Calculated properties

r2SCAN meta-GGA gives Ba4Ag3Mn2O4S4 (space group Ibam) a crystallographic density D_x of 5.93 g/cm^3, an E_hull (compound itself excluded from the hull) of 91 meV per atom, an energy of cohesion of 4.55 eV/atom and a DOS at E_F of 0.04 per eV per atom.

r2SCAN meta-GGA predicts that the (0001) surface of Fe6Co (space group R-3m) has a surface formation energy of 2.76 J m⁻².

HSEsol gives Hg5Te4S (space group R3m) a ΔE_f of -0.24 eV/atom.

the Wannier-Mott model (on r2SCAN's masses and permittivity) predicts that ordered InTe0.75S0.25 (space group P63mc) (remark: by the Wannier-Mott model) has a theoretical electron–hole binding energy counted in the optical gap E_opt of 0.02 eV.

HSE06 hybrid DFT gives ordered HgTe0.75Se0.25 (space group Pmn21) a theoretical energy gap of 0.00 eV.

r2SCAN meta-GGA gives BaPd3Sb (space group Imma) a volume of 24.1 Å3/atom.

HSE06 hybrid DFT predicts that ZnV3O7 (space group Pnma) has a theoretical minimum direct band gap of 3.38 eV.

r2SCAN meta-GGA gives BaPt2In5 (space group Immm) a net magnetization of 0.00 Bohr magnetons per atom.

r2SCAN meta-GGA predicts that the (011) surface of Magnéli phase tetravanadium heptoxide has a work function of 4.32 eV.

HSE06 hybrid DFT gives Ba7W4O19 (space group C2/m) a theoretical minimum direct band gap of 4.42 eV, a crystallographic density D_x of 7.45 g/cm^3 and an E_hull (compound itself excluded from the hull) of 0 meV per atom.

r2SCAN meta-GGA gives MgAg2Cd (space group Fm-3m) a crystallographic density D_x of 8.01 g/cm^3, an E_hull (compound itself excluded from the hull) of -8 meV per atom, an energy of cohesion of 2.28 eV/atom and a DOS at E_F of 0.26 per eV per atom.

r2SCAN meta-GGA gives NaLi2La7Fe2O16 (space group Cm) a highest magnetic moment on any atom of 2.95 μ_B, a magnetization of 0.00 T and an energy of the lowest non-ferromagnetic order relative to the ferromagnetic state of -10 meV per magnetic atom.

the Bethe-Salpeter equation for an X-ray absorption spectrum (on r2SCAN's bands) predicts that RhSbS (space group P213) has a BSE-calculated cross-section σ at the first peak of the sulfur K-edge NEXAFS spectrum of 0.29 Mb.

Boltzmann equation in r2SCAN, with As's mass set to 50.9 gives scheelite-type lutetium orthoarsenate (temperature: 300, grain: 20, mass of: As, mass: 50.9) a share of κ_lat due to interband phonon tunnelling at room temperature (r2SCAN, Boltzmann equation, mass substitution on one element) of 2.40 %, a 4-phonon to total scattering rate ratio τ_4ph⁻¹/τ_tot⁻¹ for heat-carrying modes with one element's mass rescaled (phonon BTE, r2SCAN, 300 K) of 2.5 %, a phonon mean free path at 50% cumulative lattice thermal conductivity at room temperature (BTE, r2SCAN, one element's mass changed) of 56.3 nm, an a-axis lattice thermal conductivity κ_lat at room temperature with mass substitution on one element (r2SCAN, phonon BTE) of 10.35 W/mK, a b-direction κ_ph at room temperature from the Peierls–Boltzmann equation at the r²SCAN level, with one element assigned a different atomic mass of 10.35 W/mK and a r²SCAN Boltzmann transport lattice thermal conductivity κ_lat along c at room temperature with an artificial mass for one element of 7.01 W/mK.

HSE06, with r2SCAN's spin-orbit correction gives ScSb3Te6 (space group R-3m) a theoretical band gap energy E_g of the photodiode material of 0.91 eV.

r2SCAN meta-GGA gives cubic dirubidium sulfide a bulk elastic modulus of 18 GPa.

r2SCAN meta-GGA predicts that Ag2HgSnTeSe3 (space group Cm) has a bulk elastic modulus of 44 GPa.

r2SCAN meta-GGA gives the (10-1) surface of Na3Cu2GaO6 (space group C2/m) a surface formation energy of 0.27 J m⁻².

r2SCAN+DMFT at 600 K with a fixed double counting predicts that Mn2Ni (space group Pnma) has a visible light transmittance of a 10 nm metal film (DMFT) of 19 %, a PM-phase bandgap E_g in the DMFT calculation of optical spectra of 0.0 eV, a ratio of DMFT to DFT optical spectral weight up to 0.5 eV of 61 %, an α(5000 nm) from DMFT of 26.1 per μm, a DMFT reflectance at 5000 nm of 83 % and a DMFT solar absorptance of a flat surface of 34.1 %.

r2SCAN meta-GGA predicts that Ag2MgSiS4 (space group I-42m) has a crystallographic density D_x of 3.80 g/cm^3, an E_hull (compound itself excluded from the hull) of 29 meV per atom and an energy of cohesion of 3.75 eV/atom.

r2SCAN meta-GGA predicts that Ba2SrUO6 (space group P21/c) has a net magnetization of 0.00 Bohr magnetons per atom.

r2SCAN meta-GGA gives ordered Mg0.5Zn0.5O (space group P3m1) a maximum directional lattice thermal conductivity at room temperature from the Boltzmann transport equation with r2SCAN of 51.32 W/mK.

HSE06 hybrid DFT predicts that AgCuSe2 (space group P21/c) has a theoretical energy gap of 0.80 eV.

r2SCAN meta-GGA predicts that Sr2EuCu3O7 (space group Pmmm) has a highest magnetic moment on any atom of 6.02 μ_B, a magnetization of 0.00 T, an absolute spin polarisation at the Fermi level of 0.00 % and an energy of the lowest non-ferromagnetic order relative to the ferromagnetic state of -37 meV per magnetic atom.